First-principles data

According to r²SCAN, the scandium cobalt phosphide Sc₂CoP (space group P2₁/m, no. 11) has a mean Bader basin volume (Sc) of 11.2 Å³, a mean Bader basin volume (Co) of 20.0 Å³ and a mean Bader basin volume (P) of 23.3 Å³. At the r²SCAN+rVV10 level, the potassium yttrium tin bromide KYSnBr₆ (space group P3̄1c, no. 163) shows an electrons per atom (filled shells, K 3p) of 6.0, a band centre from the valence band top (filled shells, K 3p) of -12.62 eV, an electrons per atom (filled shells, Y 4d) of 1.7, an electrons per atom (filled shells, Sn 5s) of 2.0, a band centre from the valence band top (filled shells, Sn 5s) of -4.59 eV and an electrons per atom (filled shells, Sn 5p) of 1.4. At the r²SCAN level, the lanthanum palladium silicide La₃Pd₂₀Si₆ (space group Fm3̄m, no. 225) shows an electrons per atom (filled shells, Si 3p) of 2.8 and a band centre from the Fermi level (filled shells, Si 3p) of -4.26 eV. According to r²SCAN, the Y-Ir-Au compound Y₅Ir₄Au (space group P4/mmm, no. 123) has a log moment slope with log volume of 4.74 and a hydrostatic bulk modulus of 124 GPa.